Simulation summary

According to r2SCAN+rVV10, a surface O atom (bonded to 4 Mg, and to B of the adsorbate; 0.5 Å above the adsorbate-free surface's top heavy atom) beside intact adsorbed BCl3 on clean MgO(100) (surface coverage 0.71 nm⁻²) (remark: a bond of the surface opens) has a distance from O to its nearest bonded Mg neighbour of 2.24 Å, a longest O–Mg bond of 2.29 Å and a bond length between surface O and adsorbate B of 1.42 Å.